DFT results

Formula  Space group  Case  Method  Theoretical VBM–CBM gap [eV]  measured
zinc-blende aluminum arsenide  F-43m  (110) facet, 10.1 Å slab  HSE06@PBE  1.44  bulk AlAs (F-43m): band gap 2.17 eV (298 K)
tetragonal AlNiRuTa  P4mm  (110) facet, 6.3 Å slab  DFT-PBEsol  0.00  -
rutile vanadium dioxide  -  (001) facet, 7.0 Å slab  DFT-r2SCAN  0.00  bulk VO2 (monoclinic M1, P21/c): optical gap 0.6 eV
orthorhombic zinc germanium nitride  Pna21  (100) facet, 8.3 Å slab  PBE+D3(BJ)  1.10  bulk ZnGeN2 (orthorhombic, Pna21): band gap 3.3 eV